Task: estimate the PBEsol result for the band of the O-H stretch of OH bonded to Si (one mode per cell) at the reacting site before the step O-SiMe3* + SiCl4 → O-SiCl3* + SiMe3Cl (earlier: SiMe3(NMe2) binds at O-H and loses NMe2 as HNMe2) on α-cristobalite SiO2(101) with 4.9 single silanols per nm² (1.6 nm² cell).
Answer: mean length of the stretching bonds 0.975 Å

Task: estimate the PBE0-D3(BJ)/SMD//B3LYP-D4 result for Al-N bond breaking by OH⁻(aq) in AlN modeled as an AlCl2(H2O)-NHAl(OH)2(H2O) cluster (3 further explicit waters, etchant at 1 mol/L, hydrolysis) (remark: this method missed its lab check; includes the metal's uptake of water; the metal may hold too few waters; forms with a further bridge, which can be much lower, were left out).
Answer: Gibbs energy of the reactant complex relative to the separated reactants (25 °C) -52.7 kJ/mol, Gibbs energy of the transition state relative to the separated reactants (Al-N breaks, 25 °C) -15.0 kJ/mol and Gibbs energy of the product complex relative to the separated reactants (25 °C) -91.7 kJ/mol